{"compound": "NaCl-type indium(III) phosphide", "method": "SG4", "electronic density of states near the Fermi level (within about 0.4 eV) [states/eV per atom]": 0.497}